Computed values

Calculations on one Ru atom on defect-free freestanding single-layer 1T-PtSe2 with r2SCAN+rVV10 (remark: not checked against measurements; may not be converged) yield an energy barrier for passing through the monolayer from its lowest-energy site of 1.25 eV.
Calculations on one Ta atom on defect-free freestanding single-layer 1T-SnS2 with HSE06+rVV10 on r2SCAN+rVV10 geometries (remark: not checked against measurements; may not be converged; a lower state that displaces an atom of the sheet isn't counted) yield an energy barrier for passing through the monolayer from its lowest-energy site of 3.68 eV.
Calculations on one Rh atom on a free-standing octahedral (1T) SnS2 monolayer missing one S atom from its upper face with RPBE on r2SCAN+rVV10 geometries (remark: not checked against measurements) yield an energy barrier for passing through the monolayer from its lowest-energy site of 2.29 eV.
With RPBE on r2SCAN+rVV10 geometries, we obtain for one Zr atom on a perfect, vacancy-free 1H-MoTe2 ML sheet (freestanding) (remark: not checked against measurements; the top is a crossing of two electronic states; assumes that the spin changes freely) an energy barrier for passing through the monolayer from its lowest-energy site of 3.38 eV.
Calculations on one Hf atom on defect-free freestanding single-layer 1T-PtS2 with rev-vdW-DF2 on r2SCAN+rVV10 geometries (remark: not checked against measurements) yield an energy barrier for passing through the monolayer from its lowest-energy site of 2.89 eV.
Calculations on Mn (single atom) / free-standing pristine 1L GaSe with r2SCAN+rVV10 (remark: not checked against measurements) yield an energy barrier for passing through the monolayer from its lowest-energy site of 1.18 eV.
Calculations on Ta adatom on a free-standing 1T-PtS2 monolayer with a nearest-neighbour S divacancy across the layer, one vacancy in the top and one in the bottom face with r2SCAN+rVV10 (remark: not checked against measurements; may not be converged; the empty opening is metastable; a lower state that displaces an atom of the sheet isn't counted) yield an energy barrier for passing through the monolayer from its lowest-energy site of 1.71 eV.
With RPBE on r2SCAN+rVV10 geometries, we obtain for one Y atom on free-standing pristine monolayer 1T-PtSe2 (remark: not checked against measurements; may not be converged) an energy barrier for passing through the monolayer from its lowest-energy site of 2.09 eV.
With r2SCAN+rVV10, we obtain for single iridium atom on free-standing graphene with a divacancy whose 4 rim carbons each carry one H (remark: not checked against measurements; leaving the opening costs more; a lower state that displaces an atom of the sheet isn't counted) an energy barrier for passing through the monolayer from its lowest-energy site of 1.84 eV.
With rev-vdW-DF2 on r2SCAN+rVV10 geometries, we obtain for Au (single atom) / free-standing pristine 1L GaSe (remark: not checked against measurements; may not be converged) an energy barrier for passing through the monolayer from its lowest-energy site of 1.49 eV.
With HSE06+rVV10 on r2SCAN+rVV10 geometries, we obtain for single Al atom on suspended single-layer InSe with one V_Se in the top face (remark: not checked against measurements; a lower state that displaces an atom of the sheet isn't counted) an energy barrier for passing through the monolayer from its lowest-energy site of 1.68 eV.
Calculations on Ta adatom on suspended single-layer 1H-MoS2 with a single Nb_Mo substitution with rev-vdW-DF2 on r2SCAN+rVV10 geometries (remark: not checked against measurements; assumes that the spin changes freely; a lower state that displaces an atom of the sheet isn't counted) yield an energy barrier for passing through the monolayer from its lowest-energy site of 2.26 eV.
Calculations on one tin atom on free-standing monolayer 1H-WS2 with one tungsten vacancy with r2SCAN+rVV10 (remark: not checked against measurements; leaving the opening costs more) yield an energy barrier for passing through the monolayer from its lowest-energy site of 2.15 eV.
With RPBE on r2SCAN+rVV10 geometries, we obtain for one V atom on a perfect, vacancy-free 1H-MoTe2 ML sheet (freestanding) (remark: not checked against measurements; assumes that the spin changes freely) an energy barrier for passing through the monolayer from its lowest-energy site of 3.10 eV.
With r2SCAN+rVV10, we obtain for one palladium atom on free-standing monolayer 1H-MoTe2 with one molybdenum vacancy (remark: not checked against measurements; leaving the opening costs more) an energy barrier for passing through the monolayer from its lowest-energy site of 2.74 eV.
With r2SCAN+rVV10, we obtain for one W atom on substrate-free monolayer 1H-WSe2 with an isolated O_Se point defect in the top Se sublayer (remark: not checked against measurements; the top is a crossing of two electronic states; assumes that the spin changes freely; a lower state that displaces an atom of the sheet isn't counted) an energy barrier for passing through the monolayer from its lowest-energy site of 2.47 eV.
Calculations on one Bi atom on free-standing monolayer 1H-MoTe2 with one Mo vacancy with RPBE on r2SCAN+rVV10 geometries (remark: not checked against measurements; leaving the opening costs more) yield an energy barrier for passing through the monolayer from its lowest-energy site of 2.11 eV.
With r2SCAN+rVV10, we obtain for one Ti atom on free-standing monolayer GaS with one S vacancy in the upper face (remark: not checked against measurements; leaving the opening costs more; a lower state that displaces an atom of the sheet isn't counted) an energy barrier for passing through the monolayer from its lowest-energy site of 2.00 eV.
With RPBE on r2SCAN+rVV10 geometries, we obtain for one Ru atom on substrate-free monolayer 1H-WSe2 with an isolated O_Se point defect in the top Se sublayer (remark: not checked against measurements; assumes that the spin changes freely; a lower state that displaces an atom of the sheet isn't counted) an energy barrier for passing through the monolayer from its lowest-energy site of 1.96 eV.
Calculations on one Au atom on free-standing monolayer 1H-WSe2 with one W vacancy with RPBE on r2SCAN+rVV10 geometries (remark: not checked against measurements; leaving the opening costs more) yield an energy barrier for passing through the monolayer from its lowest-energy site of 0.04 eV.
With rev-vdW-DF2 on r2SCAN+rVV10 geometries, we obtain for a lone rhodium (Rh) atom on free-standing monolayer h-BN with a six-atom vacancy (one ring) singly H-terminated at each of 6 rim atoms (remark: not checked against measurements; leaving the opening costs more) an energy barrier for passing through the monolayer from its lowest-energy site of 0.82 eV.
Calculations on one Ru atom on a free-standing octahedral (1T) SnS2 monolayer missing one S atom from its upper face with HSE06+rVV10 on r2SCAN+rVV10 geometries (remark: not checked against measurements) yield an energy barrier for passing through the monolayer from its lowest-energy site of 2.96 eV.
Calculations on one Ni atom on free-standing monolayer GaS with one S vacancy in the upper face with RPBE on r2SCAN+rVV10 geometries (remark: not checked against measurements) yield an energy barrier for passing through the monolayer from its lowest-energy site of 2.77 eV.
Calculations on one Ti atom on substrate-free monolayer 1H-MoSe2 with an isolated O_Se point defect in the top Se sublayer with rev-vdW-DF2 on r2SCAN+rVV10 geometries (remark: not checked against measurements; assumes that the spin changes freely) yield an energy barrier for passing through the monolayer from its lowest-energy site of 1.58 eV.
Calculations on one In atom on free-standing graphene with a divacancy with rev-vdW-DF2 on r2SCAN+rVV10 geometries (remark: not checked against measurements; leaving the opening costs more) yield an energy barrier for passing through the monolayer from its lowest-energy site of 0.67 eV.
Calculations on free-standing defect-free H-phase WSe2 monolayer with one Ir adatom, at 6% biaxial tensile strain with rev-vdW-DF2 on r2SCAN+rVV10 geometries (remark: not checked against measurements) yield an energy barrier for passing through the monolayer from its lowest-energy site of 1.49 eV.
Calculations on one Ir atom on defect-free freestanding single-layer 1T-PtSe2 with HSE06+rVV10 on r2SCAN+rVV10 geometries (remark: not checked against measurements; may not be converged; a lower state that displaces an atom of the sheet isn't counted) yield an energy barrier for passing through the monolayer from its lowest-energy site of 1.49 eV.
With RPBE on rev-vdW-DF2 geometries, we obtain for one Ag atom on free-standing monolayer 1H-TaS2 with one Ta vacancy (remark: not checked against measurements; leaving the opening costs more) an energy barrier for passing through the monolayer from its lowest-energy site of 0.96 eV.
With RPBE on r2SCAN+rVV10 geometries, we obtain for one W atom on substrate-free monolayer 1H-MoSe2 with an isolated O_Se point defect in the top Se sublayer (remark: not checked against measurements; the top is a crossing of two electronic states; a lower state that displaces an atom of the sheet isn't counted) an energy barrier for passing through the monolayer from its lowest-energy site of 2.51 eV.
With RPBE on r2SCAN+rVV10 geometries, we obtain for free-standing defect-free H-phase WSe2 monolayer with one Al adatom, at 6% biaxial tensile strain (remark: not checked against measurements) an energy barrier for passing through the monolayer from its lowest-energy site of 1.73 eV.
Calculations on one Al atom on free-standing 1L 1H-MoS2 with a 21.8°-misoriented 5-7 tilt boundary with Mo-Mo bonds with RPBE on r2SCAN+rVV10 geometries (remark: not checked against measurements; the top is a crossing of two electronic states; assumes that the spin changes freely; leaving the opening costs more) yield an energy barrier for passing through the monolayer from its lowest-energy site of 0.35 eV.
Calculations on one Rh atom on defect-free freestanding single-layer 1T-PtS2 with r2SCAN+rVV10 (remark: not checked against measurements; may not be converged) yield an energy barrier for passing through the monolayer from its lowest-energy site of 2.41 eV.